Simulation summary

Crystal & Case & Method & Remark & Areal density of contacts from the film's N to the electrode's W [per nm²] & Shortest length of contacts from the film's N to the electrode's W [Å] & Mean length of contacts from the film's N to the electrode's W [Å] & Areal density of contacts from the film's Al to the electrode's W [per nm²] & Shortest length of contacts from the film's Al to the electrode's W [Å] & Mean length of contacts from the film's Al to the electrode's W [Å] \\
\hline
a shorted capacitor of wurtzite Al0.67Sc0.33N (0001) between W(110) electrodes & 8 cation planes thick, ordered alloy with zigzag chains of the rarer cation, bcc W strained to fit the film, abrupt single-domain model, at the interface that the polarization points away from & r²SCAN+rVV10 & not checked against measurements & 18.1 & 2.06 & 2.31 & 18.1 & 2.68 & 3.05 \\
a shorted capacitor of wurtzite AlN (0001) between W(110) electrodes & 6 cation planes thick, bcc W strained to fit the film, abrupt single-domain model, at the interface that the polarization points away from & r²SCAN+rVV10 & not checked against measurements & 21.6 & 2.14 & 2.39 & 24.0 & 2.73 & 3.00 \\